DFT results

When CaSc2Po4 (P2/m, #10) is calculated with r2SCAN+rVV10 shifted to the HSE06 gap, the principal index of refraction at λ = 589 nm with vibration direction 41° from c is 3.65, the index of refraction at 589 nm along a principal axis tilted 24° from a is 4.08 and the refractive index along the b axis at 589 nm is 4.20.

We ran r2SCAN+rVV10 shifted to the HSE06 gap on CsThTe2Br (P21/m, #11) and found that its 589 nm index of refraction with vibration direction approximately normal to (100) is 2.32, its principal index of refraction at λ = 589 nm with vibration direction 8° from c is 2.55 and its refractive index along the b axis at 589 nm is 2.83.

When SrMoSiO5 (C2/c, #15) is calculated with r2SCAN+U shifted to the HSE06 gap, the refractive index at 589 nm for light polarized along c is 0.68, the refractive index along the b axis at 589 nm is 1.95 and the refractive index at 589 nm normal to the bc plane is 1.95.

When dirubidium trimolybdate (Rb2Mo3O10) (C2/c, #15) is calculated with r2SCAN shifted to the HSE06 gap, the index of refraction at 589 nm along a principal axis tilted 17° from a is 1.92, the refractive index along the b axis at 589 nm is 1.94 and the principal index of refraction at λ = 589 nm with vibration direction 25° from c is 1.98.